{"compound": "NbPb15Te24", "space_group": "P1", "method": "r²SCAN+rVV10", "magnetic moment [μB per atom]": 0.00}
{"compound": "Y3Si5ON9", "space_group": "Pbcm", "method": "r²SCAN", "magnetic moment [μB per atom]": 0.00}
{"compound": "AgHg2AlSe4", "space_group": "I-42m", "method": "r²SCAN", "E_form [eV per atom]": -0.49}
{"compound": "BaPdZn", "space_group": "P21/m", "system": "no spin", "method": "r²SCAN", "E_form [eV per atom]": -0.51}